DD-PBE0 on HSE06 geometries predicts that the niobium–fluorine complex (Nb(Zr)–Fᵢ) in monoclinic ZrO₂ (charge -2, spin 1, about C1 symmetry, nucleus: Nb with 7 O at 2.07 to 2.35 Å, part of the defect and with the most spin) (remark: not checked against measurements) has a ⁹³Nb NQCC of -60.2 MHz.
r2SCAN ΔSCF on r2SCAN+rVV10 geometries gives a W atom (in F4W; bonded to 4 F, and to 3 Ge of the surface) of the adsorbed product of the step WF5* → WF4* + F* (earlier: WF6 dissociates at its bond to F) on clean Ge(100)-p(2×2) with buckled dimers (coverage = 0.78/nm2) (remark: its lab check passed, but had no case like this; its calibration, in a metal, may not carry over; the product may have lower forms; less sure, as electrons probably drifted into a level that the hole pulls down; less sure for a transition metal in a compound) a W 4f7/2 binding energy (referenced to the vacuum level of the adsorbate-free surface, calibrated to one measured line) of 39.01 eV.